Computed values

According to TASK on r2SCAN geometries, the F-43m SiGe host with boron incorporated at 3.12% of the silicon lattice positions (7.3×10²⁰ cm⁻³) (non-SOC calculation, ordered alloy host at its undoped r2SCAN lattice constants, periodic neutral impurity array) (remark: not checked against measurements) has an energy separation of the L valley from the lowest conduction band minimum in the undoped crystal of 0.541 eV and a Δ(EL − Ec) of the L conduction valley on doping of -0.034 eV.